First-principles data

| Crystal | Space group | Theory | Result |
|---|---|---|---|
| Zr3Bi2Te | #63 | DFT (r2SCAN) | net moment 0.00 μB/atom |
| CdNi4O8 | R-3m | DFT (r2SCAN) | volume 11.6 Å³/atom |